Computed values

AlPSe4 [I-4] by MACE-MPA-0 (machine-learned potential) → elastic stiffness constant C44 15.72 GPa, Poisson's ratio (Voigt–Reuss–Hill average) 0.250, polycrystalline longitudinal sound velocity 2.967 km s⁻¹, transverse acoustic velocity vT in polycrystalline form 1.712 km s⁻¹, Debye temperature from elastic constants 186.2 K
CsRbPb2Br6 [Pmn21] by LDA → average volume per atom 33.3 Å³/atom
Ag2ZnSnS3Se [Cm] by PET-OMAD-S+D3(BJ) (machine-learned potential) → average volume per atom 22.2 Å³/atom
ScZrZn2 [Amm2] by BEEF-vdW → electronic density of states near the Fermi level (within about 0.2 eV) 1.018 states/eV per atom, Fermi velocity averaged over the Fermi surface 2.285 10⁵ m/s
CaS2 [C2/c] by r2SCAN+D3(BJ)-ATM (remark: without LO-TO splitting) → highest phonon wavenumber at q = 0 (without LO–TO splitting) 455 1/cm
LaGe2NbO8 [I-4m2] by PET-OMat-S (machine-learned potential) (remark: without LO-TO splitting) → highest phonon wavenumber at q = 0 (without LO–TO splitting) 827 1/cm
BaPtZn2Ge [I4mm] by r2SCAN+SOC → ΔHf -0.57 eV per atom
TiMoNi2Zn2 [P-3m1] by SevenNet-0 (machine-learned potential) → elastic stiffness constant C44 36.02 GPa, Poisson's ratio (Voigt–Reuss–Hill average) 0.395, polycrystalline longitudinal sound velocity 5.195 km s⁻¹, transverse acoustic velocity vT in polycrystalline form 2.164 km s⁻¹, Debye temperature from elastic constants 306.8 K
Fe2CrCSn [P4/mmm], uniaxially strained by +1.5% along [001] by r2SCAN+rVV10 → calculated energy band gap 0.00 eV
BiGaSe2Te [P2_1/m], at 3 GPa by r2SCAN+D3(BJ) → cell length a 6.745 Å, unit cell dimension b 3.870 Å, cell parameter along the c axis 9.944 Å, density 7.276 g/cm^3, mean distance to the closest neighbouring atom 2.607 Å, mean bond length between the Ga site and its 3 nearest neighbours 2.471 Å
V3Cu [Cmmm], at 10 GPa by r2SCAN → longest V bond length in the first coordination shell 3.035 Å, relative change in volume ΔV/V0 -4.781 %
Y3AlSb4 [R3m] by WC → CBM effective mass 0.13 m_e